DFT results

With r²SCAN+rVV10, we obtain for C10H10N6 (P-1) a C11 of 24.9 GPa, a C12 of 9.7 GPa, a C13 of 5.7 GPa, a C22 of 13.7 GPa, a C23 of 11.1 GPa and a C33 of 21.2 GPa.
Calculations on the 119Sn Mössbauer spectrum of La5Sn3 (P63/mcm) with r²SCAN yield an isomer shift at Sn nuclei (CaSnO3 or SnO2 standard) of 1.88 mm/s, a quadrupolar splitting for Sn of -0.71 mm/s, a Vzz(Sn) of 8.42 ×10²¹ V/m² and an asymmetry parameter η of the Sn EFG tensor of 0.31.
Calculations on MgZnSnO4 (Imma) with r²SCAN yield a C11 of 235 GPa, a C12 of 79.4 GPa, a C13 of 115 GPa, a C22 of 318 GPa, a C23 of 122 GPa and a C33 of 220 GPa.
Calculations on Ba3WO6 (P1) with r²SCAN yield a calculated SOC-corrected minimum direct gap of 3.33 eV.
Calculations on Mn2Ni5Si (Pbam) with r²SCAN yield a cell volume per atom of 11.3 Å³/atom.
Calculations on Rh3InSnS2 (R-3m) with r²SCAN yield a Rh 4d PDOS at EF (states/eV/Rh atom) of 0.27, an In 5s PDOS at EF (states/eV/In atom) of 0.027, an In 5p PDOS at EF (states/eV/In atom) of 0.078, a Sn 5s PDOS at EF (states/eV/Sn atom) of 0.082, a Sn 5p PDOS at EF (states/eV/Sn atom) of 0.045 and a S 3p PDOS at EF (states/eV/S atom) of 0.086.
Calculations on C26H22CuN8O12 (P-1) with r²SCAN+rVV10 yield a Cu 3d electron count per atom (filled states) of 9.3, a centroid of the occupied Cu 3d PDOS (E_VBM = 0) of -2.13 eV, a C 2p electron count per atom (filled states) of 2.5, a centroid of the occupied C 2p PDOS (E_VBM = 0) of -5.90 eV, an O 2p electron count per atom (filled states) of 4.7 and a centroid of the occupied O 2p PDOS (E_VBM = 0) of -4.71 eV.
Calculations on Ni5ZnB2 (Immm) with r²SCAN yield a G of 78.9 GPa, a Young's modulus of 209 GPa, a transverse contraction ratio of 0.33, a crystal density of 7.94 g/cc, a bulk modulus B of 197 GPa and a universal anisotropy of 1.3.
With r²SCAN + SOC, we obtain for HgI2Cl (P1) a valence-band spin-splitting energy of 83 meV, a VB spin-splitting coefficient α of 0.41 eV Å and a spin-orbit-induced spin splitting in the conduction band of 60 meV.
Calculations on Ba2Cr2OSe2F2 (I4/mmm) with HSE06 yield a calculated minimum direct band gap of 1.55 eV.
With r²SCAN+rVV10, we obtain for CHCuN7 (P212121) a ⟨V_Bader⟩(Cu) of 10.8 Å^3, a ⟨V_Bader⟩(C) of 8.7 Å^3, a ⟨V_Bader⟩(N) of 12.9 Å^3 and a ⟨V_Bader⟩(H) of 6.9 Å^3.
With r²SCAN, we obtain for Hf4ZrIn (C2/m) a density of electronic states at εF of 1.03 per eV per atom.
Calculations on SrUP2S8 (P42/mbc) with r²SCAN+rVV10 yield a net magnetization of 0.17 μB per atom.
Calculations on CaPtCuGa2 (I-4m2) with r²SCAN yield a ⟨q_Bader⟩(Ca) of 1.43 e, a ⟨q_Bader⟩(Pt) of -1.25 e, a ⟨q_Bader⟩(Cu) of -0.18 e and a ⟨q_Bader⟩(Ga) of 0.00 e.
With r²SCAN, we obtain for Na4Rh3IrSe8 (R-3m) a closest Ir–Se contact distance of 2.52 angstrom, a closest Rh–Se contact distance of 2.52 angstrom and a closest Na–Se contact distance of 2.98 angstrom.
With r²SCAN, we obtain for La2AgZn3Al4 (P-4m2) a C11 of 141 GPa, a C12 of 33.8 GPa, a C13 of 59.4 GPa, a C33 of 123 GPa, a C44 of 60.3 GPa and a C66 of 46.5 GPa.
With r²SCAN+rVV10, we obtain for YSe3 (Cmcm) a G of 31.7 GPa, a Young's modulus of 80.0 GPa, a transverse contraction ratio of 0.26, a crystal density of 5.86 g/cc, a bulk modulus B of 49.0 GPa and a universal anisotropy of 2.6.
Calculations on K3GdGe3O8(OH)2 (Pnma) with r²SCAN yield a ⟨q_Bader⟩(K) of 0.88 e, a ⟨q_Bader⟩(Gd) of 2.24 e, a ⟨q_Bader⟩(Ge) of 2.43 e, a ⟨q_Bader⟩(O) of -1.34 e and a ⟨q_Bader⟩(H) of 0.62 e.
Calculations on MnVWO6 (P-1) with r²SCAN+U yield an E_f of -2.26 eV/atom.
With r²SCAN, we obtain for CaPdAu2Ga4 (R-3m) a bare conduction-electron plasma energy Ep of 6.45 eV, an unscreened plasma energy (minimum over polarisation directions) of 2.63 eV, a lowest plasmon energy of 12.31 eV, a Q_LSP (−ε′/ε″) at 633 nm of 0.49, a solar absorptance αs (opaque) of 27 % and a visible light transmittance of a 10 nm film of 20 %.
With r²SCAN, we obtain for Tl2F5 (C2/c) a worst-axis ρ0λ of 34.1 ×10⁻¹⁶ Ω m².
With r²SCAN, we obtain for Ni3Ir2B2 (C2/m) a ⟨q_Bader⟩(Ni) of 0.19 e, a ⟨q_Bader⟩(Ir) of -0.28 e and a ⟨q_Bader⟩(B) of 0.00 e.
With r²SCAN, we obtain for TiPdAg2 (P4mm) a magnitude of the Pd quadrupole coupling constant of 11.0 MHz and a highest Pd NQR frequency of 3.31 MHz.
With r²SCAN+rVV10, we obtain for MgCdZn2Te4 (I-42m) a ⟨q_Bader⟩(Mg) of 1.60 e, a ⟨q_Bader⟩(Cd) of 0.59 e, a ⟨q_Bader⟩(Zn) of 0.62 e and a ⟨q_Bader⟩(Te) of -0.86 e.